| compound | symmetry | method | result |
|---|---|---|---|
| C14H14Cl2CuN2O2 | P-1 | r2SCAN+rVV10 | quadrupole coupling size (Cu) 72.5 MHz; highest NQR line (Cu) 36.4 MHz; field gradient Vzz (O) -17.0 ×10²¹ V/m²; field gradient's asymmetry (O) 0.25; quadrupole coupling size (O) 10.5 MHz; highest NQR line (O) 3.12 MHz |
| Hf2TaVGe2 | Immm | DFT (r2SCAN) | quadrupole coupling size (Ta) 971 MHz; highest NQR line (Ta) 207 MHz; field gradient Vzz (V) -3.81 ×10²¹ V/m²; field gradient's asymmetry (V) 0.28; quadrupole coupling size (V) 4.79 MHz; highest NQR line (V) 1.02 MHz |
| TaPdPt | Ama2 | DFT (r2SCAN) | quadrupole coupling size (Pd) 80.4 MHz; highest NQR line (Pd) 24.1 MHz |
| CuTi4Hf | P4/mmm | DFT (r2SCAN) | quadrupole coupling size (Cu) 21.5 MHz; highest NQR line (Cu) 10.8 MHz |
| C3H7ClFN | P21/c | r2SCAN+rVV10 | quadrupole coupling size (Cl) 6.92 MHz; highest NQR line (Cl) 3.52 MHz; field gradient Vzz (F) 27.9 ×10²¹ V/m²; field gradient's asymmetry (F) 0.03 |
| HgBeZr | Cmcm | DFT (r2SCAN) | quadrupole coupling size (Be) 0.349 MHz; highest NQR line (Be) 0.176 MHz |
| TiY2Tl2S6 | C2/m | r2SCAN+rVV10 | quadrupole coupling size (Ti) 4.22 MHz; highest NQR line (Ti) 0.882 MHz |
| Bi2BaNa2Rb2 | R-3m | r2SCAN+rVV10 | quadrupole coupling size (Na) 2.30 MHz; highest NQR line (Na) 1.15 MHz; field gradient Vzz (Ba) 4.34 ×10²¹ V/m²; field gradient's asymmetry (Ba) 0.00; quadrupole coupling size (Ba) 24.8 MHz; highest NQR line (Ba) 12.4 MHz |
| InAsF6 | R-3 | DFT (r2SCAN) | quadrupole coupling size (As) 2.82 MHz; highest NQR line (As) 1.41 MHz; field gradient Vzz (F) 19.7 ×10²¹ V/m²; field gradient's asymmetry (F) 0.09 |
| AlAu2Zr3 | Fd-3m | DFT (r2SCAN) | quadrupole coupling size (Al) 2.14 MHz; highest NQR line (Al) 0.643 MHz |
| C6H14F4HfN2O2 | C2/c | r2SCAN+rVV10 | quadrupole coupling size (Hf) 1309 MHz; highest NQR line (Hf) 281 MHz; field gradient Vzz (O) -12.1 ×10²¹ V/m²; field gradient's asymmetry (O) 0.93; quadrupole coupling size (O) 7.52 MHz; highest NQR line (O) 2.01 MHz |
| La2Sc4Si3O2 | I4/mmm | DFT (r2SCAN) | quadrupole coupling size (Sc) 14.5 MHz; highest NQR line (Sc) 3.09 MHz; field gradient Vzz (O) -0.63 ×10²¹ V/m²; field gradient's asymmetry (O) 0.00; quadrupole coupling size (O) 0.390 MHz; highest NQR line (O) 0.117 MHz |
| AlAuCu2 | Pmmn | DFT (r2SCAN) | quadrupole coupling size (Al) 2.12 MHz; highest NQR line (Al) 0.571 MHz |
| Cr2MoGe | P42/mmc | DFT (r2SCAN) | quadrupole coupling size (Cr) 6.33 MHz; highest NQR line (Cr) 3.32 MHz; field gradient Vzz (Ge) -4.99 ×10²¹ V/m²; field gradient's asymmetry (Ge) 0.01; quadrupole coupling size (Ge) 23.6 MHz; highest NQR line (Ge) 3.94 MHz |
| ZrScC | P21/c | DFT (r2SCAN) | quadrupole coupling size (Zr) 8.96 MHz; highest NQR line (Zr) 2.57 MHz; field gradient Vzz (C) 0.95 ×10²¹ V/m²; field gradient's asymmetry (C) 0.58 |
| Ti2TaIr | P42/mmc | DFT (r2SCAN) | quadrupole coupling size (Ta) 1826 MHz; highest NQR line (Ta) 391 MHz |